First-principles data

Ba₂VCl₆ in Fm3̄m was studied in PBE, where its volume equals 25.8 Å³/atom.